Computed values

Task: estimate the PET-MAD-S 1.6 (machine-learned potential) result for Ga$_{2}$ScB$_{2}$N$_{5}$ (R3m).
Answer: lowest optical phonon frequency at Γ (imaginary shown as negative) -48.20 cm⁻¹

Q: What does r²SCAN give for ScTlS$_{2}$ (R$\bar{3}$m)?
A: The average volume per atom is 23.3 Å³ per atom.

Task: estimate the MACE-MPA-0 (machine-learned potential) result for Hg$_{3}$ZnS$_{3}$Te (Pm) (remark: without LO-TO splitting).
Answer: highest-frequency Γ mode without LO–TO splitting 251 cm⁻¹

Task: estimate the vdW-DF2 result for Y2V2O7 (Fd-3m).
Answer: net spin moment 0.18 μB per atom

Task: estimate the LDA result for CaTl2I4 (C2/m).
Answer: reciprocal of the direction-averaged inverse hole effective mass 0.868 mₑ, VRH shear modulus G 8.79 GPa, isotropic Young's modulus in the Voigt–Reuss–Hill (VRH) scheme 22.42 GPa, polycrystalline Poisson's ratio ν (Hill average) 0.275 and longitudinal sound speed in the polycrystalline material 2.150 km s⁻¹

Task: estimate the PBEsol result for SrAl$_{2}$S$_{4}$ (I422).
Answer: formation energy from the elements -1.46 eV per atom

Q: What does HSE06 give for CaIn2BaCl6 (R3) (on the lattice of CaIn2PbCl6)?
A: The calculated E$_{g}$ (direct) is 4.546 eV.

Q: What does PBEsol give for MgNb$_{2}$O$_{6}$ (P$\bar{3}$1m) (remark: doubtful)?
A: The reciprocal of the direction-averaged inverse hole effective mass is 1.393 mₑ.

Task: estimate the MS-PBEl result for SrBa$_{3}$Au$_{4}$ (P3m1).
Answer: DOS near E$_{F}$ (about ±0.2 eV) 0.620 states/eV per atom

Q: What does r²SCAN give for Co$_{2}$Al$_{3}$ (P6$_{3}$/mmc) (under 6 GPa pressure)?
A: The average volume per atom is 13.8 Å³ per atom.

Q: What does PBEsol give for Au$_{2}$Sn$_{3}$ (P6$_{3}$/mmc)?
A: The formation energy from the elements is -0.19 eV per atom.

Task: estimate the optPBE-vdW result for Zr$_{2}$TiPd$_{2}$Si$_{3}$ (Cmc2$_{1}$) (cell parameters taken from Zr$_{2}$TiCo$_{2}$Si$_{3}$).
Answer: DOS near E$_{F}$ (about ±0.4 eV) 0.462 states/eV per atom